At the GGA-PBEsol level, TlHBr (Immm) (remark: doubtful) shows a lattice constant c of 16.75 Å.
At the WC level, tetragonal La2AsO2 (I4/mmm) shows an energy of formation of -2.76 eV per atom.
According to r²SCAN, orthorhombic Ga2Al2As3Sb (Fmm2) has a lowest optical phonon at the zone centre (negative if imaginary) of 82.79 cm⁻¹, a mean lattice thermal conductivity at 300 K of 29.65 W/(m K) and a mean lattice thermal conductivity at 300 K with a single isotope of each element of 30.18 W/(m K).
According to PET-OMat-S (machine-learned potential), orthorhombic In3GaSbAs3 (Amm2) has an elastic Debye temperature of 235.1 K.
According to BEEF-vdW, In4AlSb3P2 (Cm) has an energy of mixing from In4AlSb5 and In4AlP5 in the Imm2 structure of 37.38 meV/atom.
At the r²SCAN level, InGa2BAs4 (R3m) shows a volume of 21.9 Å³ per atom.
According to DFT-LDA, CuZnAl4 (I41/amd) has a volume of 16.0 Å³ per atom.
According to rVV10, triclinic W4Se5STe2 (P1) (remark: doubtful: it relaxed to a cell whose proportions differ from the given one's by over 8%) has a volume of 22.4 Å³ per atom.
At the GGA-PBEsol level, orthorhombic Cu2SiSe2Te (Imm2) shows a lowest optical phonon at the zone centre (negative if imaginary) of 52.47 cm⁻¹.
At the HSE level, tetragonal Cs2Mg2PAs (P4mm) shows a calculated smallest direct gap of 1.987 eV.
At the GGA-PBEsol level, rhombohedral Pb5Se4Te (R-3m) shows a volume of 29.3 Å³ per atom.
According to HISS, tetragonal CdSiN2 (I-42d) (remark: without LO-TO splitting) has a top optical phonon of 957 cm⁻¹.
At the r²SCAN level, orthorhombic YPb2 (Cmcm) (+1.5% equibiaxial strain in (100)) shows a longest distance from Y to its first shell of neighbours of 4.038 Å.
According to r²SCAN, hexagonal LaScNi4In2 (P-6m2) (at the lattice parameters of LaYNi4In2) has a resistivity from phonons at 300 K (in the basal plane) of 23.93 μΩ cm, a resistivity from phonons at 300 K (along c) of 69.07 μΩ cm, an electron-phonon coupling constant λ of 0.430 and an electrons' mean free path at 300 K of 5.038 nm.
According to MS1, rhombohedral Sc3C (R-3c) (at the lattice parameters of Sc3O) has a density of states within about 0.2 eV of the Fermi level of 1.218 states/eV per atom.
At the r2SCAN+D3(BJ) level, hexagonal KHIBr (P63mc) shows a mean electronic relative permittivity of 2.522, a long-wavelength refractive index (mean over directions) of 1.588 and a birefringence (extraordinary less ordinary index) of 0.301.
According to HSE, cubic SrCaPtCu (F-43m) (at the lattice parameters of SrCaPtAu) (remark: without LO-TO splitting) has a top optical phonon of 173 cm⁻¹.
At the HSE level, monoclinic Mg4NbS3O2 (Cm) shows a density of states within about 0.4 eV of the Fermi level of 0.333 states/eV per atom.
According to GGA-PBEsol, WMo3 (Cmmm) has a volume of 15.4 Å³ per atom.
At the GGA-PBEsol level, trigonal LuAlWO6 (P312) shows a hole mass (harmonic mean over directions) of 1.670 m_e, a shear modulus (Hill average) of 84.79 GPa, a Young's modulus (Hill average) of 218.6 GPa, an elastic constant C11 of 331.2 GPa and an elastic constant C12 of 139.8 GPa.
At the GGA-PBEsol level, Rh2Co4AlGa5 (I4/mmm) shows an elastic constant C13 of 160.1 GPa, an elastic constant C33 of 299.9 GPa, an elastic constant C44 of 115.3 GPa, a largest spin moment on one atom of 0.242 μB, a Poisson's ratio (Hill average) of 0.312 and a longitudinal speed of sound in a polycrystal of 5.845 km/s.
According to r2SCAN+rVV10, rhombohedral SiSb2Se4 (R-3m) (at the lattice parameters of SiSb2Te4) has a mean distance to the nearest neighbour of 2.841 Å and a mean distance from the Se site to its first shell of neighbours of 2.916 Å.
According to DFT-LDA, tetragonal KSr3Zn2 (P4mm) has a calculated band gap of 0.00 eV.
At the DFT-LDA level, cubic Pd7Al (Fm-3m) shows a density of states within about 0.2 eV of the Fermi level of 1.362 states/eV per atom.